HSE06 hybrid DFT run on H_i in a-Ga-Zn-O (Ga:Zn = 2:1), number of atoms: 168, sample index: 1, Fermi level: CBM, reference: ½H2 (remark: a learned potential made the glass; the activation energy is too high, to judge by measurements) finished: formation energy of the most stable site plus percolation barrier for migration, charge +1 = 1.04 eV
r2SCAN on r2SCAN+rVV10 geometries run on hydroxylated α-Al2O3(0001), with 5.1 terminal OH and 5.1 bridging OH per nm², intact adsorbed EtOH, coverage 0.73 per nm² (remark: a bond of the surface opens) finished: E_vac(with adsorbate) − E_vac(without adsorbate) = -1.09 eV
r2SCAN+rVV10 run on Ge(100)-(2×1), with one SH and one H on each dimer, and every SH on the same side of the row, band of the skeletal bend at Hf bonded to three N and S (mixed with the skeletal bend at N bonded to two C and Hf; torsion of CH3 bonded to N; one mode per cell) at the reacting site after the step S-H* + Hf(NMe2)4 → S-Hf(NMe2)3* + HNMe2, 1.3 nm² cell (remark: the product may have lower forms) finished: harmonic frequency ω = 323 cm⁻¹, ν̃_harm with H replaced by ²H = 297 cm⁻¹
PBE0-D3(BJ)/SMD//B3LYP-D4 run on F⁻ cleavage of the Si-O bond in Si(CH2Cl)(CH3)2-OSiH3 in aqueous solution, a cluster representing a silylated oxide or low-k film, 3 extra explicit H2O, [etchant] = 1 M, associative pathway (remark: this method missed its lab check) finished: ΔG‡(25 °C, largest rise from reactants or any earlier minimum) = 89.4 kJ/mol, log10 of the per-bond transition state theory rate in s⁻¹ at 25 °C in 1 M etchant = -2.9
r2SCAN on HSE06 geometries run on GaP, Cd(Ga)-V(P) associate, charge +1, spin 1/2, about Cs symmetry, nucleus: Ga with 4 P at 2.36 to 2.39 Å, 3.68 Å from the atom with the most spin, mean of 2 alike, the lower in isotropic coupling's size of 2 such (remark: this charge is never the stable one; the isotropic part lacks core polarization; in a test radical the isotropic part was over 25% off the all-electron value) finished: ⁶⁹Ga isotropic hyperfine coupling = 15.3 MHz, b(⁶⁹Ga) (axial hf term, A∥ = a + 2b) = 2.11 MHz
LAK on r2SCAN geometries run on amorphous In-Ga-Zn oxide (In:Ga:Zn = 2:1:1), Zn atom (bonded to 5 O; 3.78 Å from the defect) at an O vacancy (charge 0; the missing O was bonded to 2 In, 1 Ga and 1 Zn; nearest metals Ga at 2.2 Å, Zn at 2.2 Å, In at 2.3 Å, In at 2.6 Å and In at 3.0 Å) (remark: such values missed their lab check; a learned potential made the glass; includes a lasting rearrangement of the glass; the sign means little, as η is near 1) finished: nuclear quadrupole coupling constant C_Q of ⁶⁷Zn = -26.4 MHz
HISS run on Si, C(Si)-Cr(i) associate, total magnetization (μB): 5 for q = +1, 4 for q = 0, metastable minimum for q = 0 (remark: the pair isn't bound at some charges; a lower electronic state isn't ruled out; such barriers missed their lab check, and real ones can be far lower) finished: classical electron capture barrier at charge +1 from the configuration coordinate diagram = 0.00 eV, Marcus electron-capture barrier, q = +1 = 0.00 eV
ωB97X-D3(BJ) run on transition state for the gas-phase ligand-exchange reaction SiH(CH3)3 + GeH4 → SiH2(CH3)2 + GeH3CH3, S = 0 pathway finished: breaking silicon–carbon bond distance = 2.19 Å, bond order (Mayer) of the Si–C bond undergoing cleavage = 0.59, breaking germanium–hydrogen bond distance = 1.79 Å, bond order (Mayer) of the Ge–H bond undergoing cleavage = 0.37, distance between the Si and H atoms of the bond being made = 1.68 Å, Mayer bond order of the developing silicon–hydrogen bond = 0.45
r2SCAN meta-GGA run on wurtzite-structure AlN containing 25 at.% magnesium and 25 at.% tin relative to total cations, 0 GPa, one Al24Mg12Sn12N48 quasirandom supercell, lowest of the unconstrained ferroelectric switching paths found, 48 formula units (remark: not checked against measurements) finished: switching barrier Eb = 78.8 meV per formula unit
r2SCAN on r2SCAN+rVV10 geometries run on pristine hexagonal La2O3(0001), surface O atom (bonded to 4 La; 1.0 Å below the adsorbate-free surface's top heavy atom) beside reacted acetylacetone (enol) (split into C5H7O2 (on La) and H (on O)), coverage = 0.83/nm2 (remark: other products may be lower; a little less sure, as it converged slowly) finished: Bader atomic charge q(O) in the core-hole final state, hole charge counted = -0.84 e
RPBE//rev-vdW-DF2 run on reaction RuCp2* → Ru(cyclo[CCHCHCHCH])(Cp)* + H* on Al-terminated RuAl(100) precovered with 2.5 (Cp) per nm², surface cell area 1.61 nm² (remark: the saddle has no imaginary mode on a rigid slab; the barrier may be too low, as DFT didn't follow the whole path; DFT didn't follow the whole path) finished: TS energy vs. gas-phase reactant = 3.06 eV
HSE06-D3(BJ)//r2SCAN+rVV10 run on clean GaAs(001)-c(4×4)β, reaction Te(C2H5)2(g) → TeC2H5* + C2H5* (dissociative adsorption) at the two atoms of one dimer (bare As and bare As), the dimer is the middle one of its block, 1.28 nm² cell (remark: r2SCAN+rVV10 missed its lab check on barriers) finished: activation barrier from the adsorbed state = 2.02 eV, ΔE‡ measured from the infinitely separated reactants = 1.11 eV, barrier for the reverse reaction = 1.52 eV, overall energy barrier (largest rise from any state to a later one) = 2.02 eV
rev-vdW-DF2 run on Ni(CH2CHCH2)2 on the Si-terminated (111) surface of NiSi2 precovered with 7.8 Cl/nm², surface cell area 1.15 nm² (remark: this method missed its lab check on clean surfaces; it may split as it lands; it binds differently on the clean surface) finished: coverage-induced change in adsorption energy from the clean surface (positive if weaker) = 2.31 eV
r2SCAN molecular dynamics run on bare In0.5Ga0.5As(110) surface, recoil ejection of In from the surface, In atom held by 3 In-As bonds to the surface, 0.71 Å below the outermost atom, recoil direction 50° from the outward normal with random open azimuth, 1.46 nm² cell, 0 K (remark: not checked against measurements) finished: outward kinetic energy of escaped indium (estimated, 11.23 eV recoil) = 0.55 eV, outward kinetic energy of escaped indium (estimated, 12.06 eV recoil) = 0.75 eV
r2SCAN meta-GGA run on near-interface Ge dangling bond (Ge_3 back-bonds) with added OH, HfO2 on Ge(001), bottom interface Ge(001)/HfO2, no. 2, 0.6 Å on the Ge side (remark: one site in one model; one charge is only metastable; a lower structure may be missing; the passivant also bonds to other atoms; the passivant doesn't stay bonded at the defect; the defect moves or rebonds away from this site; a nearby site is lower; a lower state of another sort isn't counted; its depth differs with its charge; the same calculation in HSE06 missed its lab check) finished: (0/-2) charge transition level above the Ge VBM = 0.92 eV
PBE0-D3(BJ)//ωB97X-D3(BJ) run on product complex of the gas-phase protolysis Pt(MeCp)(CH3)3 + CH3CH2OH → Pt(CH3CH2O)(CH3)3 + MeCpH, singlet; MeCpH: 1-methylcyclopentadiene (remark: not checked against measurements) finished: ΔH(298 K) relative to separated reactants = 68.1 kJ/mol
rev-vdW-DF2 run on Ni(CH3N(CH3)CH2CHN(CH3)CH3)Cl2 adsorbed on Ni/Si-terminated NiSi(010) (axes b < a < c) (remark: some starts fell apart, so it may be short-lived) finished: net atoms-in-molecules (AIM) charge of the adsorbate = -1.68 e, work function shift on adsorption at 1 adsorbate per 1.73 nm² = -1.04 eV, top harmonic vibrational frequency of the adsorbed species = 3103 cm⁻¹
PBEsol ΔSCF on r2SCAN+rVV10 geometries run on β-Si3N4(10-10) with 4.5 NH2 and 4.5 NH per nm², S atom (in SH; bonded to H, and to Si of the surface; donating an H bond to N) of the adsorbed product of the step NH2* + H2S → SH* + NH3, coverage 0.76 per nm² (remark: its lab check passed, but had no case like this; the product may have lower forms) finished: S 2p3/2 core ionization energy (relative to the vacuum level of the surface with no adsorbate, calibrated using one experimental peak) = 166.08 eV
PBE0-D3(BJ)/SMD//B3LYP-D4 run on HF2⁻-mediated Si–O bond scission in the SiO2 model cluster Si(OH)2F-OSi(OH)3 in water, with 1 more explicit water and 1 M etchant, adduct-forming associative path (remark: this method missed its lab check; with so few waters the separated reactants lie too high, so the etchant seems too reactive) finished: reactant-complex free energy at 25 °C, referenced to the free reactants = -14.1 kJ/mol, first transition-state free energy referenced to the reactants at infinite separation (silicon–fluorine bond formation, 25 °C) = 17.7 kJ/mol, ΔG of the adduct intermediate with respect to the separate reactants at 25 °C = 2.6 kJ/mol, relative Gibbs energy of TS2 (Si-O cleavage and H transfer, 25 °C, separated reactants = 0) = 31.7 kJ/mol, G(product complex) − G(separated reactants) at 25 °C = -16.2 kJ/mol
r2SCAN meta-GGA run on O-modified W(110) (1.2 O nm⁻² added to the bare surface), recoil ejection of WO from the surface, kick along the outward normal to the group WO as a whole with ligands that it shared with its neighbours, which has 10 W-W and 2 O-W bonds to the surface and whose W lies 1.16 Å below the highest atom, 0.85 nm² cell at 0 K (remark: this method missed its lab check on differences between elements' cohesive energies) finished: energy required to fully detach neutral WO without re-optimisation of either fragment = 12.69 eV
PBEsol ΔSCF on HSE06 geometries run on SiO2 on 4H-SiC(11-20), Si atom (bonded to 3 C at 1.88 Å and 1 Si at 2.15 Å; bonded to the added Si; 6.8 Å into the 4H-SiC from the interface) at Si on C's site (charge 0; 6.8 Å into the 4H-SiC from the interface) in a stack (remark: atoms' shifts narrowly missed their lab check; one small model of the interface; the frozen core made Si's shifts 12% too large in test molecules) finished: Si 2p BE shift vs. the same atom without the defect = -0.66 eV, initial-state contribution to the Si 2p core-level shift relative to the same atom without the defect = -0.50 eV, final-state component of the Si 2p CLS vs. the same atom in the defect-free cell = -0.16 eV
r2SCAN meta-GGA run on •N≡Ga3 dangling bond with an added H, near the interface of Si3N4 on polar-face GaN, 1.1 Å inside GaN from interface 2, Si3N4/GaN on the (000-1) N face (remark: one site in one model; a lower structure may be missing; not checked against measurements) finished: detachment energy of hydrogen as a free atom, with the charge state staying at 0 = 4.83 eV, energy cost of removing the bound H as a free atom with the Fermi energy at the valence band edge Ev of GaN = 4.83 eV, Eb vs. free H atom (EF = Ev + Eg/2 in GaN, > 0 if bound) = 4.54 eV, H removal energy referenced to the free atom at EF = Ev + Eg of GaN (positive if bound) = 3.36 eV
HSE06 on r2SCAN geometries run on gallium zinc oxide (amorphous, 1 Ga per 1 Zn), O atom (neighbours Ga at 1.94 Å (which has 4 O), Zn at 2.01 Å (4 O), Zn at 2.04 Å (4 O), Ga at 2.14 Å (4 O); 2.61 Å from the defect) at an O vacancy (charge 0; the missing O was bonded to 3 Ga; nearest metals Ga at 1.6 Å, Ga at 1.7 Å, Ga at 2.4 Å, Zn at 3.0 Å and Zn at 3.4 Å) (remark: such values missed their lab check; a learned potential made the glass) finished: ¹⁷O C_Q = 1.57 MHz, ηQ = 0.30
harmonic transition-state theory on RPBE//rev-vdW-DF2 run on reaction Ru(Me-amd)2(CO)2* + O* → Ru(CH3NC(CH3)NCH2)(Me-amd)(CO)2* + OH* on Ru(0001) precovered with 7.5 O per nm², 1.59 nm² cell, Me-amd: N,N'-dimethylacetamidinate (remark: may be too fast, as any rise to the separated fragments isn't counted) finished: log10 of the forward reaction rate per site in s⁻¹ at unit coverages and 200 °C = -5.4, log10 of the forward reaction rate per site in s⁻¹ at unit coverages and 300 °C = -2.3, log10 of the forward reaction rate per site in s⁻¹ at unit coverages and 400 °C = 0.0
HSE06-D3(BJ)//r2SCAN+rVV10 run on α-cristobalite SiO2(101) terminated by 4.9 non-geminal single silanol groups per nm², reaction O-H* + Co(acac)2 → O-Co(acac)* + Hacac (first ligand exchange), 1.63 nm² surface cell (remark: not checked against measurements; a structure isn't fully relaxed) finished: energy of adsorption before reaction, with negative values for bound states = -1.38 eV, E(separated products) − E(separated reactants) = 0.12 eV, energy of reaction from isolated reactants to isolated products, at the best site identified = -0.16 eV, product-complex energy relative to the separated reactants (products adsorbed, not yet desorbed) = -0.98 eV
transition-state theory on PBEsol with r2SCAN+rVV10's prefactor run on single Cl atom adsorbed on Ag(110) (remark: the same calculation in r2SCAN+rVV10 missed its lab check on barriers; only a scale, as the barrier is under 3 kT) finished: per-path rate constant for hopping in the lowest-barrier direction at 25 °C = 5.7e+10 s⁻¹, per-path rate constant for hopping in the lowest-barrier direction at 100 °C = 7.4e+10 s⁻¹, per-path rate constant for hopping in the lowest-barrier direction at 250 °C = 1e+11 s⁻¹, per-path rate constant for hopping in the lowest-barrier direction at 400 °C = 1.2e+11 s⁻¹
r2SCAN meta-GGA run on indium zinc oxide (amorphous, 1 In per 2 Zn), O atom (bonded to 2 In and 2 Zn; 3.92 Å from the defect) at an O vacancy holding two H (charge +2; as one H on metal and a hydroxyl; the missing O was bonded to 2 In and 2 Zn; nearest metals Zn at 1.9 Å, In at 2.4 Å, Zn at 2.7 Å, In at 2.7 Å and Zn at 3.1 Å) (remark: such values missed their lab check; a learned potential made the glass) finished: ¹⁷O C_Q = 0.97 MHz, ηQ = 0.88
r2SCAN molecular dynamics run on O-modified Cu(111) (9.1 O nm⁻² added to the bare surface), recoil ejection of Cu from the surface, θ = 0° kick along the outward normal to Cu, 7.825 eV, anchored by 6 Cu-Cu and 2 Cu-O bonds, 0.75 Å below the highest atom, 0.66 nm² cell, 0 K, single trajectory (remark: may be off, as the trajectory didn't conserve energy well) finished: instantaneous Ek of Cu in the surface-normal direction at 108.06 fs = 1.37 eV, instantaneous Ek of Cu in the surface-normal direction at 135.06 fs = 1.11 eV, instantaneous Ek of Cu in the surface-normal direction at 162.06 fs = 1.00 eV
r2SCAN+rVV10 run on SnS2 (space group P-3m1), 1T polytype, in tension along [10-10], other stresses relaxed finished: gap between the layers (at 12.5% tensile strain) = 2.855 Å
r2SCAN-D4/SMD//B3LYP-D4 run on Si–O bond cleavage in Si(OH)3-OH via acid hydrolysis with H3O⁺ in water, with 1 more explicit water and 1 M etchant, adduct-forming associative path (remark: this method missed its lab check; with so few waters the barrier may be far off) finished: ΔG‡(25 °C, largest rise from reactants or any earlier minimum) = 60.2 kJ/mol, log10 of the per-bond transition state theory rate in s⁻¹ at 25 °C in 1 M etchant = 2.3
LAK on r2SCAN geometries run on indium gallium oxide (amorphous, 2 In per 1 Ga), O atom (neighbours Ga at 1.96 Å (which has 5 O), In at 2.08 Å (6 O), In at 2.08 Å (5 O); 2.61 Å from the defect) at an O vacancy holding one H (charge +1; as H on metal; the missing O was bonded to 4 In; nearest metals In at 2.2 Å, In at 2.2 Å, In at 2.4 Å, In at 2.6 Å and In at 3.6 Å) (remark: such values missed their lab check; a learned potential made the glass) finished: ¹⁷O C_Q = 4.69 MHz, ηQ = 0.12
r2SCAN+rVV10 on rev-vdW-DF2 geometries run on Ti(0001) (clean surface), ordered monolayer of the phosphonic acid C12H27O3P (R-PO(OH)2 → RPO3H* + ½ H2, R = dodecyl) (remark: not checked against measurements; r2SCAN+rVV10's magnetism here may be an artefact; a small difference, which magnifies errors; at one density or more, a packing that reacted further is lower, so the layer may not last; at one density or more, without spin, though the layer may be magnetic) finished: energy change per molecule added on taking the packing density from 3.37 to 3.85 per nm² (negative if energy is released) = -4.6 eV